{"compound": "Au3Cu", "space_group": "I4/mmm", "system": "(100) surface, 7.9 Å film", "method": "MACE-MPA-0 (machine-learned potential)", "γ_surf [J/m²]": 0.93}
{"compound": "InZn2Sc3", "space_group": "P4/mmm, no. 123", "method": "TM", "remark": "doubtful: it includes the strain energy of another functional's geometry", "ΔHf [eV/atom]": -0.42}
{"compound": "(1 1 0)-oriented Zn4Ru surface", "space_group": "I4/m, no. 87", "system": "film 13.2 angstroms in thickness", "method": "HISS", "remark": "doubtful: it includes the strain energy of another functional's geometry", "γ_surf [J/m²]": 1.04}
{"compound": "Pd2HfSi2", "space_group": "I4/mmm, no. 139", "system": "neutral palladium-on-hafnium antisite (Pd_Hf), pure-element reservoirs, 25-atom supercell", "method": "MS1", "remark": "doubtful: it includes the strain energy of another functional's geometry", "formation enthalpy [eV]": 1.83}
{"compound": "Pb2SnS2Se", "space_group": "P1", "system": "neutral Sn interstitial, 36-atom cell", "method": "r2SCAN", "calculated maximum gap around the Fermi energy [eV]": 0.345, "calculated electronic gap between occupied and empty levels [eV]": 0.345}
{"compound": "(11-20)-oriented Ni4LaCaGe2 surface", "space_group": "P-6m2, no. 187", "system": "film 6.1 angstroms in thickness", "method": "r2SCAN", "remark": "doubtful", "density of states within about 0.2 eV of the Fermi energy [states/eV per atom]": 0.612}
{"compound": "Sn6GeO8", "space_group": "P6_3mc, no. 186", "system": "neutral missing oxygen atom (V_O) (site 4 of 4), supercell of 30 atoms", "method": "DD-r2SCANH", "calculated maximum gap around the Fermi energy [eV]": 3.027, "calculated electronic gap between occupied and empty levels [eV]": 3.027}
{"compound": "SnGe2", "space_group": "Cm, no. 8", "system": "substitutional arsenic impurity at the germanium site (As_Ge) (site 6 of 8), on 1 of 24 sublattice sites", "method": "rMS-RPBEl", "density of states within about 0.4 eV of the Fermi energy [states/eV per atom]": 0.177}